Calculated properties

1. Cs1 La1 Te3 Zn1 (Cmcm): DD-r2SCANH with spin-orbit coupling bandgap difference (lowest direct − fundamental, DD-r2SCANH) 0.03 eV